DFT results

InGaSbAs [R3m, #160] | r²SCAN | near-Fermi-level density of states (DOS, window half-width ≈ 0.4 eV) 0.078 states/eV per atom
IrO2 [P42/mnm], neutral O vacancy, 24-atom cell | PBEsol | near-Fermi-level density of states (DOS, window half-width ≈ 0.4 eV) 0.469 states/eV per atom
Ti6SeS5 [P-6m2] | r²SCAN (remark: doubtful: the average over energy may be far from the value at the Fermi level itself, and can even change the other way) | near-Fermi-level density of states (DOS, window half-width ≈ 0.4 eV) 0.539 states/eV per atom
TaMoSe$_4$ [P$\bar{6}$m2, #187], neutral V$_{Se}$ defect (next to 3 Ta), 24-atom cell | optB88-vdW (remark: doubtful) | near-Fermi-level density of states (DOS, window half-width ≈ 0.4 eV) 0.342 states/eV per atom
Si$_3$CGe$_2$ [P3m1, #156], neutral Cu$_{i}$ defect, 24-atom cell | PBE | near-Fermi-level density of states (DOS, window half-width ≈ 0.4 eV) 0.167 states/eV per atom
MgMnN$_2$ [I$\bar{4}$2d, #122], Li$_{Mg}$ defect, 25% Li | LDA (remark: doubtful) | near-Fermi-level density of states (DOS, window half-width ≈ 0.4 eV) 0.555 states/eV per atom
D019 yttrium trialuminide [P6$_3$/mmc, #194], neutral V$_{Al}$ defect, 24-atom cell | LAK | near-Fermi-level density of states (DOS, window half-width ≈ 0.4 eV) 0.368 states/eV per atom
Hf$_2$Ag [I4/mmm, #139], Sc$_{Hf}$ defect, 25% Sc | PBE | near-Fermi-level density of states (DOS, window half-width ≈ 0.4 eV) 0.639 states/eV per atom
Hf3AlN [Cmcm], C substituting for N, 1 in 6 | PBE | near-Fermi-level density of states (DOS, window half-width ≈ 0.4 eV) 0.497 states/eV per atom
Be$_4$NiSi [F$\bar{4}$3m, #216], As$_{Si}$ defect, 1 in 8 | PBEsol (remark: doubtful) | near-Fermi-level density of states (DOS, window half-width ≈ 0.4 eV) 0.245 states/eV per atom
SnSb2Te4 [C2/m] | PBE (remark: doubtful: the cells may differ in a second way, such as a distortion that only some of them made, so their differences needn't come from the stated change) | near-Fermi-level density of states (DOS, window half-width ≈ 0.4 eV) 0.412 states/eV per atom
VRuNb2O8 [Immm] | r²SCAN (remark: doubtful) | near-Fermi-level density of states (DOS, window half-width ≈ 0.4 eV) 0.367 states/eV per atom | spin polarisation of the electronic states near the Fermi level 72.88 % | maximum atom-resolved spin moment 1.443 Bohr magnetons
CoNiB [Ima2, #46], Mn$_{Co}$ defect, 12.5% Mn | PBEsol | near-Fermi-level density of states (DOS, window half-width ≈ 0.4 eV) 0.959 states/eV per atom | spin polarisation of the electronic states near the Fermi level -21.62 % | net spin magnetization integrated over the cell 6.53 Bohr magnetons | maximum atom-resolved spin moment 2.275 Bohr magnetons
TaWS3Se [P3m1], P substituting for Se, 1 in 4 | PBE+D3(BJ) (remark: doubtful) | near-Fermi-level density of states (DOS, window half-width ≈ 0.4 eV) 0.472 states/eV per atom
Sc$_3$Ta$_3$Al$_2$N$_2$ [Amm2, #38], Zn$_{Al}$ defect (11-fold site), 1 in 6 | PBEsol | near-Fermi-level density of states (DOS, window half-width ≈ 0.4 eV) 0.567 states/eV per atom
ZrVTe$_8$ [P422, #89] | TPSS | near-Fermi-level density of states (DOS, window half-width ≈ 0.4 eV) 0.338 states/eV per atom | spin polarisation of the electronic states near the Fermi level 6.97 % | maximum atom-resolved spin moment 0.831 Bohr magnetons
Fe$_9$In$_2$GeC$_3$ [P$\bar{3}$m1, #164] | PBE | near-Fermi-level density of states (DOS, window half-width ≈ 0.4 eV) 0.918 states/eV per atom | spin polarisation of the electronic states near the Fermi level -22.89 % | maximum atom-resolved spin moment 1.464 Bohr magnetons
Si4Ge2CSn [Pm] | r²SCAN | near-Fermi-level density of states (DOS, window half-width ≈ 0.4 eV) 0.125 states/eV per atom
Ti2AlN [P63/mmc], In substituting for Al, 1 in 8 | r²SCAN | near-Fermi-level density of states (DOS, window half-width ≈ 0.4 eV) 0.432 states/eV per atom
WTaS$_4$ [P$\bar{3}$m1, #164] | PBE+D3(BJ) | near-Fermi-level density of states (DOS, window half-width ≈ 0.4 eV) 0.319 states/eV per atom
L12 LuGa$_3$, neutral Ga$_{Lu}$ defect, 32-atom cell | PBEsol | near-Fermi-level density of states (DOS, window half-width ≈ 0.4 eV) 0.345 states/eV per atom
Ru$_2$Ir$_2$CuAl$_3$ [I$\bar{4}$m2, #119], Ge$_{Al}$ defect (site 2 of 2), 16.7% Ge | TPSS (remark: doubtful) | near-Fermi-level density of states (DOS, window half-width ≈ 0.4 eV) 0.653 states/eV per atom
YSc$_5$N$_6$ [P$\bar{3}$m1, #164], O$_{N}$ defect (site 3 of 3), 16.7% O | PBEsol | near-Fermi-level density of states (DOS, window half-width ≈ 0.4 eV) 0.142 states/eV per atom
rock-salt zirconium carbide [Fm$\bar{3}$m, #225], Ta$_{Zr}$ defect, 1 in 16 | r²SCAN | near-Fermi-level density of states (DOS, window half-width ≈ 0.4 eV) 0.146 states/eV per atom
LuZrPt$_2$Au$_2$ [Cm, #8] | r²SCAN | near-Fermi-level density of states (DOS, window half-width ≈ 0.4 eV) 0.351 states/eV per atom
Co$_2$Ni$_3$Si$_{10}$ [C2/m, #12], Pt$_{Ni}$ defect (site 2 of 2), 1 in 6 | PBE | near-Fermi-level density of states (DOS, window half-width ≈ 0.4 eV) 0.193 states/eV per atom
HfZrTiN$_3$ [P3m1, #156], neutral V$_{Ti}$ defect, 24-atom cell | PBEsol | near-Fermi-level density of states (DOS, window half-width ≈ 0.4 eV) 0.301 states/eV per atom
Ru$_5$CuAl$_6$ [Cmmm, #65] | PBEsol | near-Fermi-level density of states (DOS, window half-width ≈ 0.4 eV) 0.493 states/eV per atom
half-Heusler MgCuSn, Al$_{Mg}$ defect, 1 in 8 | r²SCAN | near-Fermi-level density of states (DOS, window half-width ≈ 0.4 eV) 0.301 states/eV per atom
inverse perovskite Ti$_3$InC | revTPSS | near-Fermi-level density of states (DOS, window half-width ≈ 0.4 eV) 0.703 states/eV per atom
Li$_4$Au$_2$SiSn [R3m, #160], neutral V$_{Sn}$ defect, 32-atom cell | PBEsol | near-Fermi-level density of states (DOS, window half-width ≈ 0.4 eV) 0.271 states/eV per atom
Li$_3$Ag [Fm$\bar{3}$m, #225], neutral Li$_{Ag}$ defect, 32-atom cell | LDA | near-Fermi-level density of states (DOS, window half-width ≈ 0.4 eV) 0.376 states/eV per atom